compound  symmetry  case  functional  remark  result
aqueous conversion of [Co(C2H2N3)(C2H3N3)(H2O)4]⁺ (octahedral, quartet, ligand bound by 2 ring N, protonated at ring N) to [Co(C2H2N3)(C2H3N3)(H2O)3]⁺ (trigonal bipyramidal, quartet, ligand bound by 2 ring N, protonated at ring N)  -  balanced by liquid water; ligand, in any protonation state: 1,2,4-triazole  LC-ωPBE-D3(BJ)/SMD//B3LYP-D4 with no outer waters  not checked against measurements  standard Gibbs energy difference (products − reactants) at 25 °C 6.3 kJ/mol
w-aluminum nitride  -  Zn_Al-Zn_Al pair, charge +1, spin 3/2, about Cs symmetry, nucleus: N with 2 Al at 1.86 to 1.92 Å and 2 Zn at 1.99 Å, 3.27 Å from the atom with the most spin  HSE06 hybrid DFT  -  site-projected net spin of p character (PAW sphere) 0.377 electrons
reaction Ru(dmpd)2* → Ru(CH3C(CH)CHC(CH2)CH3)(dmpd)* + H* on Ru(0001) precovered with 5.0 O per nm²  -  1.59 nm² cell, dmpd: 2,4-dimethylpentadienyl  harmonic transition-state theory on optB88-vdW//rev-vdW-DF2  the same calculation in rev-vdW-DF2 missed its lab check on clean surfaces' barriers; may be too fast, as any rise to the separated fragments isn't counted  log10 of the rate constant of the forward reaction in s⁻¹ at 200 °C 11.2; log10 of the rate constant of the forward reaction in s⁻¹ at 300 °C 11.6; log10 of the rate constant of the forward reaction in s⁻¹ at 400 °C 11.9
monoclinic gallium oxide  -  Mg_Ga-Si_Ga pair, charge +1, spin 1/2, on the Ga site with 4 O at a mean 1.84 Å and the Ga site with 6 O at a mean 2.00 Å, about C1 symmetry, nucleus: Ga with 4 O at 1.81 to 1.92 Å, 1.92 Å from the atom with the most spin  HSE06 hybrid DFT  -  ⁶⁹Ga quadrupolar coupling constant C_Q 36.3 MHz; quadrupole asymmetry parameter 0.13; atomic spin population (Voronoi partitioning) -0.006 electrons; integrated s spin density inside the atomic PAW sphere -0.005 electrons; site-projected net spin of p character (PAW sphere) -0.010 electrons; d-orbital spin population in the atom's PAW sphere 0.005 electrons
O-site vacancy at the (010)-plane 180° domain wall in Pca2₁ orthorhombic HfO2  -  with the tetragonal pattern kept and the polar layers in register, at +1% biaxial strain across the polar axis, charge +2, defect at (0.25, 0.75, 0.25) of the non-polar parent's cell, 3-fold O site, one defect per 53 Å² of wall  r2SCAN on r2SCAN+rVV10 geometries  not checked against measurements; uncorrected for its images' field, which can attract the wall  absolute domain-to-domain energy difference of the defect 0.021 eV
one chlorine atom introduced into the amorphous W4N structure  -  averaged over cells, excluding ZPE  RPBE on rescaled r2SCAN geometries  not checked against measurements; a most stable site has a host atom moved to another place, and a lower one may have been missed; a learned potential made the glass  energy change per atom on dissolving from Cl2 gas into the most stable site 1.24 eV
a-In–Ga–Zn–O with cation ratio In:Ga:Zn = 1:3:6  -  Zn atom (neighbours O at 1.90, 1.91, 1.98 and 2.06 Å; nearest metal Ga at 2.87 Å; 2.47 Å from the defect) at an O vacancy (charge +2; the missing O was bonded to 1 In and 3 Zn; nearest metals Zn at 2.0 Å, Zn at 2.0 Å, In at 2.4 Å, Zn at 2.5 Å and Zn at 2.9 Å)  LAK ΔSCF on r2SCAN geometries  not checked against measurements; a learned potential made the glass; without the cell's charged background, about 0.2 eV higher per unit of positive charge  Zn 2p chemical shift in binding energy, referenced to the average of all Zn sites in the defect-free film 0.29 eV
bond-breaking step HCOOH* → CHOH* + O* on fluorine-precovered rhodium (111), 9.9 F nm⁻²  -  slab area 1.01 × 10⁻¹⁴ cm² per cell  rev-vdW-DF2  this method missed its lab check on clean surfaces' barriers; the barrier may be too high, as the path starts above the reactants' lowest state; only an estimate, as no saddle converged; the clean surface's value is doubtful  ΔE_a,app (covered − clean), with gas-phase reference states 0.92 eV
splitting of Ni(CO)2* into Ni(CO)* and CO* on the NiAl(100) surface with aluminum as the outermost layer  -  -  rev-vdW-DF2  this method puts whole depositions too far uphill  reaction energy with each species adsorbed separately -0.27 eV
H2 adsorbed on Al/Rh-terminated RhAl(110) precovered with 13.8 H per nm²  -  1.01 nm² cell  rev-vdW-DF2  -  hydrogen–hydrogen bond length in the adsorbate 0.75 angstrom
a Si dangling bond (backed by two O and one Ge) near the interface of SiO2 on Ge(001)  -  1.1 Å into the amorphous SiO2 from interface 2, total charge 0, reaction: Si• + HCl → Si-Cl + H  HSE06 hybrid DFT  one path at one site in one model; the products have a lower arrangement; not checked against measurements  final-state energy, E_FS, with the bare neutral dangling bond and HCl in the gas phase as the energy zero 0.77 eV
IrSi  Pnma  Ge migration by the vacancy mechanism, on Si's site, paired with a vacancy of Si, axes b < a < c  optB86b-vdW on r2SCAN geometries  not checked against measurements  vacancy–solute binding energy, positive for attraction 0.11 eV
bare tetragonal SrTiO3(001), TiO2-ended  -  ordered monolayer of the phosphonic acid C12H27O3P (R-PO(OH)2 → RPO3H* + H*, R = dodecyl, H* on a surface anion), 2.2 molecules/nm², 2 per cell  optB88-vdW on rev-vdW-DF2 geometries  not checked against measurements  reaction energy per molecule relative to the uncoated surface and gas-phase molecules (negative = favorable) -4.31 eV
a-In–Ga–Zn–O with cation ratio In:Ga:Zn = 2:1:3  -  O atom (of a hydroxyl; neighbours Zn at 2.02 Å (which has 5 O), In at 2.17 Å (6 O), Zn at 2.18 Å (5 O); H at 0.981 Å; 0.98 Å from the defect) at interstitial H (charge +1; as a hydroxyl; nearest metals Zn at 2.4 Å, Ga at 2.4 Å, In at 2.4 Å, Zn at 2.6 Å and In at 2.7 Å)  r2SCAN meta-GGA  not checked against measurements; a learned potential made the glass; includes a lasting rearrangement of the glass; without the cell's charged background, about 0.2 eV higher per unit of positive charge; with the core hole its sign may differ  initial-state ΔBE(O 1s) vs. the O mean in the defect-free film 0.60 eV; initial-state contribution to the O 1s binding energy shift, referenced to the same atom with no defect present 0.94 eV
platinum dialuminide  Fm-3m, No. 225  point defect Zr_Pt, rich limits from the elemental reference phases or the onset of spontaneous vacancy formation, neglecting secondary compound phases  PBEsol on r2SCAN geometries  not checked against measurements  Zr impurity formation energy in the Pt-rich limit, referenced to bulk Zr 4.30 eV; Zr impurity formation energy in the Al-rich limit, referenced to bulk Zr 1.70 eV
amorphous In-Ga-O with In:Ga = 1:5  -  O atom (of a hydroxyl; neighbours Ga at 1.84 Å (which has 4 O), Ga at 1.89 Å (5 O); H at 1.027 Å; 1.03 Å from the defect) at interstitial H (charge +1; as a hydroxyl; nearest metals Ga at 2.3 Å, Ga at 2.5 Å, In at 2.8 Å, Ga at 2.8 Å and In at 3.3 Å)  LAK on r2SCAN geometries  such values missed their lab check; a learned potential made the glass; includes a lasting rearrangement of the glass  ¹⁷O quadrupole coupling C_Q (eQV_zz/h) 7.94 MHz; η (EFG) 0.12
Sn on Ga's site with added F near the interface of amorphous Al2O3 on amorphous InGaZnO4  -  0.6 Å into the amorphous InGaZnO4 from interface 1  HISS  one site in one model; the glass itself may hold the carrier; the passivant doesn't stay bonded at the defect; includes a wider rearrangement of the stack; involves a charge at which the stack's own anions bond to each other; its depth differs with its charge; the same calculation in HSE06 missed its lab check  (+2/0) charge transition level above the VBM of amorphous InGaZnO4 0.78 eV
P63mc ZnO containing 2.6×10²¹ cm⁻³ of Ta_Zn substitutional defects (6.25% of Zn sites)  -  q = 0 dopants in a periodic supercell, undoped-host r2SCAN lattice parameters, 1 site symmetry, scalar-relativistic  r2SCAN meta-GGA  not checked against measurements; the host is distorted throughout the cell; another form is close in energy, and other methods may prefer it; its carriers are neither clearly free nor bound  mean height above the valence-band top of the Ta d level resonant with the conduction band 4.37 eV; Ta d-band minimum in the conduction band (relative to E_V) 3.37 eV; E_top − E_VBM for the Ta d level in the conduction band 5.38 eV; occupied fraction of the conduction-band tantalum d level 0.0 %; Ta character of the Ta d level in the conduction band 50 %
bare α-quartz SiO2(0001), closed by siloxane bridges  -  reaction Sn(NMe2)4 → Sn(NMe2)3* + NMe2* (dissociative adsorption), 1.44 nm² cell  rev-vdW-DF2//r2SCAN+rVV10  r2SCAN+rVV10 missed its lab check on barriers; may be largely strain  activation energy from the adsorbed state 3.30 eV; apparent barrier referenced to separated reactants 2.74 eV; energetic span of the reaction path (largest rise from any state to a later one) 3.30 eV
aqueous cleavage of the Si-B bond of SiF3-BH3⁻ (a cluster model of boron-doped silicon) by water  -  3 additional explicit water molecules, pure water, associative mechanism  PBE0-D3(BJ)/SMD//B3LYP-D4  this method missed its lab check  Gibbs free energy change from the separated reactants to the product complex at 25 °C -26.0 kJ/mol
amorphous In-Ga-Zn oxide (In:Ga:Zn = 3:1:1)  -  O atom (bonded to 1 In, 1 Ga and 1 Zn; 3.93 Å from the defect) at interstitial H (charge -1; as a hydroxyl; nearest metals Ga at 2.4 Å, Zn at 2.5 Å, In at 2.6 Å, In at 2.8 Å and In at 2.9 Å)  r2SCAN meta-GGA  such values missed their lab check; a learned potential made the glass; it may ionize in a larger cell; metals trap two of the electrons, and in HSE06 such forms are almost never as stable as charge +1; includes a lasting rearrangement of the glass  ¹⁷O quadrupole coupling C_Q (eQV_zz/h) -3.76 MHz; η (EFG) 0.57
the gas-phase ligand exchange TaH3Br2 + SiH4 → TaH4Br + SiH3Br  -  -  transition-state theory with Eckart tunneling on PW6B95-D3(BJ)//ωB97X-D3(BJ)  not checked against measurements  log10 of the high-pressure-limit rate constant (cm³ molecule⁻¹ s⁻¹) at 100 °C -26.0; log10 of the high-pressure-limit rate constant (cm³ molecule⁻¹ s⁻¹) at 200 °C -22.2; log10 of the high-pressure-limit rate constant (cm³ molecule⁻¹ s⁻¹) at 300 °C -20.0; log10 of the high-pressure-limit rate constant (cm³ molecule⁻¹ s⁻¹) at 400 °C -19.0
arsenic-doped γ-InSe, R3m, with As substituting for 3.12% of the Se atoms (5.3×10²⁰ /cm³)  -  bulk van der Waals crystal, ordered neutral dopants on the site next to 3 In in the layer's lower half along z, lattice fixed at undoped-host r2SCAN+rVV10 values, 3m site, without spin-orbit coupling  TASK on r2SCAN+rVV10 geometries  not checked against measurements; another form is close in energy, and other methods may prefer it  energy shift of the top of the valence band on doping, with the cores of the host atoms lined up 0.149 eV; retained spectral weight at the valence band maximum (VBM) 89 %; VBM weight on As 8.6 %; energy shift of the bottom of the conduction band on doping, with the cores of the host atoms lined up 0.056 eV; retained spectral weight at the conduction band minimum (CBM) 99 %; arsenic character of the conduction band edge 1.2 %
clean β2(2×4) reconstruction of GaAs(001)  -  neutral Mg atom on Ga's site, slab model with a 2.55 nm² lateral cell  r2SCAN+rVV10  this method missed its lab check; a carrier lies partly on the slab's underside; may include the trapping of the dopant's carrier  ΔE_seg(6→2, 4-fold site), negative = favourable 0.05 eV; ΔE_seg(6→2, 3-fold site), negative = favourable -0.27 eV; energy change on moving the atom from the sixth to the fourth layer -0.31 eV